## TaNi5 (space group P-62m), -4.5% uniaxial strain along [0001]
r2SCAN results
mean transverse strain: 1.508 %

## NbRuAs (space group F-43m)
LDA results
volume: 16.8 Å³ per atom